Calculated properties

According to r2SCAN+rVV10, the band of the antisymmetric deformation of CH3 bonded to C (2 modes per cell) at the reacting site after the step O-H* + Hf(MeCp)2Me(OMe) → O-Hf(MeCp)Me(OMe)* + MeCpH on hydroxylated α-cristobalite SiO2(101) (single silanols, 4.9 OH/nm²) (A_cell = 1.6 nm²) (remark: such values missed their lab check in r2SCAN+rVV10; the product may have lower forms) has a harmonic vibrational frequency of the band's lowest mode of 1470 cm-1, a highest harmonic frequency in the band of 1493 cm-1, a harmonic vibrational wavenumber for light polarised along the surface normal of 1480 cm-1 and a harmonic wavenumber for an electric field parallel to the surface of 1485 cm-1.